## Mo5Ta6W (Immm, no. 71), (001) face, 13.5 Å film
r²SCAN results
density of states within about 0.2 eV of the Fermi energy: 0.792 states/eV per atom

## AgBa2Ga3 (Fmmm, no. 69), K replacing Ba (KBa) (next to 2 Ag and 10 Ga), 1 in 8
r²SCAN results
density of states within about 0.4 eV of the Fermi energy: 0.633 states/eV per atom

## Ag4Al5 (P-1), (100) surface, 16.1 Å film
HSE results
workfunction: 4.10 eV

## Cu3K2O12Se4 (P-1, no. 2), neutral Se vacancy defect (VSe) (site 1 of 2), 42-atom cell, from the pure elements
r²SCAN results
formation enthalpy: 4.73 eV